r²SCAN run on Sc5Au3 [P63/mcm, no. 193] finished: average Bader volume per Sc atom = 13.3 Å3, average Bader volume per Au atom = 32.8 Å3
r²SCAN run on LaFe2SiB [I4mm, no. 107] finished: average Bader volume per La atom = 21.3 Å3, average Bader volume per Fe atom = 12.3 Å3, average Bader volume per Si atom = 19.1 Å3, average Bader volume per B atom = 12.5 Å3
r²SCAN run on NaGa2VO6 [C2/c, no. 15] finished: average Bader volume per Na atom = 9.0 Å3, average Bader volume per Ga atom = 8.1 Å3, average Bader volume per V atom = 7.6 Å3, average Bader volume per O atom = 16.4 Å3
r²SCAN run on In2Ga4Al [Cmmm, no. 65] finished: average Bader volume per In atom = 24.8 Å3, average Bader volume per Ga atom = 19.2 Å3, average Bader volume per Al atom = 14.2 Å3
r²SCAN run on TiPd8 [I4/mmm, no. 139] finished: average Bader volume per Ti atom = 9.3 Å3, average Bader volume per Pd atom = 15.5 Å3
r2SCAN+rVV10 run on Mg2HgTe3 [Cc] finished: average Bader volume per Mg atom = 7.6 Å3, average Bader volume per Hg atom = 29.7 Å3, average Bader volume per Te atom = 52.6 Å3
r²SCAN run on PuRuGaH2 [Cmcm, no. 63] finished: average Bader volume per Pu atom = 19.1 Å3, average Bader volume per Ru atom = 17.4 Å3, average Bader volume per Ga atom = 15.8 Å3, average Bader volume per H atom = 5.0 Å3
r2SCAN+U run on CeMo2SbO9 [C2/c] finished: average Bader volume per Ce atom = 17.3 Å3, average Bader volume per Mo atom = 11.1 Å3, average Bader volume per Sb atom = 23.2 Å3, average Bader volume per O atom = 17.0 Å3
r²SCAN run on NiScS2 [P3m1, no. 156] finished: average Bader volume per Ni atom = 12.3 Å3, average Bader volume per Sc atom = 10.1 Å3, average Bader volume per S atom = 23.2 Å3
r²SCAN run on NiRh4ZnAl2 [P4/mmm, no. 123] finished: average Bader volume per Ni atom = 10.3 Å3, average Bader volume per Rh atom = 18.3 Å3, average Bader volume per Zn atom = 10.2 Å3, average Bader volume per Al atom = 5.3 Å3
r²SCAN run on Ta6S [P-1, no. 2] finished: average Bader volume per Ta atom = 17.6 Å3, average Bader volume per S atom = 16.5 Å3
r2SCAN+U run on Hg2PuF8 [I-4] finished: average Bader volume per Hg atom = 18.4 Å3, average Bader volume per Pu atom = 14.8 Å3, average Bader volume per F atom = 14.2 Å3
r2SCAN+U run on LiBaCrF6 [P21/c] finished: average Bader volume per Li atom = 3.0 Å3, average Bader volume per Ba atom = 23.5 Å3, average Bader volume per Cr atom = 7.4 Å3, average Bader volume per F atom = 14.4 Å3
r²SCAN run on Sr3In2Al2 [Immm] finished: average Bader volume per Sr atom = 23.2 Å3, average Bader volume per In atom = 50.2 Å3, average Bader volume per Al atom = 29.1 Å3
r²SCAN run on Cu7Te4 [P-3m1, no. 164] finished: average Bader volume per Cu atom = 13.7 Å3, average Bader volume per Te atom = 30.3 Å3
r²SCAN run on Ba5Sn2Sb [I4/mcm, no. 140] finished: average Bader volume per Ba atom = 34.6 Å3, average Bader volume per Sn atom = 51.4 Å3, average Bader volume per Sb atom = 63.1 Å3
r2SCAN+rVV10 run on BiScS2 [C2/c, no. 15] finished: average Bader volume per Bi atom = 33.0 Å3, average Bader volume per Sc atom = 9.8 Å3, average Bader volume per S atom = 27.4 Å3
r2SCAN+U run on Zn2NiAsO6 [C2/c, no. 15] finished: average Bader volume per Zn atom = 10.1 Å3, average Bader volume per Ni atom = 7.6 Å3, average Bader volume per As atom = 5.9 Å3, average Bader volume per O atom = 11.5 Å3
r2SCAN+rVV10 run on C10H10Cl10Cu3N2 [P-1, no. 2] finished: average Bader volume per N atom = 12.6 Å3, average Bader volume per H atom = 4.9 Å3, average Bader volume per Cu atom = 11.4 Å3, average Bader volume per C atom = 9.8 Å3, average Bader volume per Cl atom = 28.9 Å3
r²SCAN run on SrCu3Si2 [C2/m, no. 12] finished: average Bader volume per Sr atom = 18.5 Å3, average Bader volume per Cu atom = 14.2 Å3, average Bader volume per Si atom = 19.5 Å3
r2SCAN+rVV10 run on Te6O11Br2 [Cmcm, no. 63] finished: average Bader volume per Te atom = 16.2 Å3, average Bader volume per Br atom = 32.2 Å3, average Bader volume per O atom = 14.0 Å3
r²SCAN run on Y6GaP2S3 [C2/m, no. 12] finished: average Bader volume per Y atom = 15.5 Å3, average Bader volume per Ga atom = 32.4 Å3, average Bader volume per P atom = 30.2 Å3, average Bader volume per S atom = 28.4 Å3
r²SCAN run on Sc2Hf4Sn3N3 [C2/c, no. 15] finished: average Bader volume per Sc atom = 10.5 Å3, average Bader volume per Hf atom = 14.4 Å3, average Bader volume per Sn atom = 27.5 Å3, average Bader volume per N atom = 13.0 Å3
r2SCAN+rVV10 run on La3AsS6 [Cmc21, no. 36] finished: average Bader volume per La atom = 21.5 Å3, average Bader volume per As atom = 21.4 Å3, average Bader volume per S atom = 30.8 Å3
r²SCAN run on Pr3Au6Sn5 [Pmmn] finished: average Bader volume per Pr atom = 21.6 Å3, average Bader volume per Au atom = 24.7 Å3, average Bader volume per Sn atom = 22.6 Å3
r²SCAN run on KRh2SbP [I4mm, no. 107] finished: average Bader volume per K atom = 21.2 Å3, average Bader volume per Rh atom = 18.8 Å3, average Bader volume per Sb atom = 32.7 Å3, average Bader volume per P atom = 22.0 Å3
r²SCAN run on AgMn2S4 [P2/m, no. 10] finished: average Bader volume per Ag atom = 18.5 Å3, average Bader volume per Mn atom = 9.6 Å3, average Bader volume per S atom = 24.0 Å3
r²SCAN run on ZrPdSb [Pnma, no. 62] finished: average Bader volume per Zr atom = 16.0 Å3, average Bader volume per Pd atom = 19.5 Å3, average Bader volume per Sb atom = 23.6 Å3
r²SCAN run on K4HF3 [Pm-3m, no. 221] finished: average Bader volume per K atom = 20.5 Å3, average Bader volume per H atom = 17.1 Å3, average Bader volume per F atom = 18.7 Å3
r²SCAN run on Sc3Ir7Si4 [C2/m, no. 12] finished: average Bader volume per Sc atom = 10.1 Å3, average Bader volume per Ir atom = 20.6 Å3, average Bader volume per Si atom = 9.7 Å3
r²SCAN run on CrRu6Ir2 [C2/m, no. 12] finished: average Bader volume per Cr atom = 9.8 Å3, average Bader volume per Ru atom = 13.5 Å3, average Bader volume per Ir atom = 15.8 Å3
r2SCAN+U run on CuNi2Fe3(PO4)6 [R3, no. 146] finished: average Bader volume per Cu atom = 7.6 Å3, average Bader volume per Ni atom = 10.0 Å3, average Bader volume per Fe atom = 7.3 Å3, average Bader volume per P atom = 2.8 Å3, average Bader volume per O atom = 14.8 Å3